DFT results

We ran LDA on Be4IBr6Cl (Pm, #6) (1 + 1 superlattice) and found that its calculated band gap is 4.6 eV. We ran RPBE on ZrGeSi (Fdd2) and found that its calculated band gap is 0.0 eV.